Simulation summary

1. amorphous silicon oxycarbide with 9% C and no H (modelled as Si42C10O64), reaction Si-C + HF → Si-F + H-C of one molecule with one Si-C bond, mean over 3 typical bonds: PBE0-D3(BJ) on r2SCAN+rVV10 geometries (remark: the same calculation in r2SCAN+rVV10 missed its lab check on reaction energies; the glass is a bond-switching model) reaction energy (from the free gas and the empty glass, negative if favourable) 0.00 eV